Computed values

DFT (PBEsol) run on orthorhombic Be2ZnF6 (space group C222, No. 21), (001) biaxial strain, ε_∥ = +2.4%, ε_⊥ = 0 (remark: doubtful) finished: orientationally averaged effective hole mass (harmonic average) = 4.181 m_e
DFT (PBE) run on monoclinic BeCd2HgTe4 (space group Pm, No. 6), +1.5% equibiaxial strain in (010) finished: orientationally averaged effective hole mass (harmonic average) = 0.128 m_e, elastic strain energy = 3.107 meV/atom, average in-plane normal stress (+ tensile, − compressive) = 1.074 GPa
DFT (PBE) run on monoclinic ordered Sn0.1Si0.4Ge0.5 (space group Cm, No. 8), uniaxial [001] strain of +1.5% (remark: doubtful: the gap is so narrow that the bands may be inverted) finished: orientationally averaged effective hole mass (harmonic average) = 0.079 m_e
DFT-LDA run on Be2YN2Cl (space group P-6m2), +1.6% biaxial strain in the (0001) plane, other dimensions held (remark: doubtful) finished: orientationally averaged effective hole mass (harmonic average) = 1.356 m_e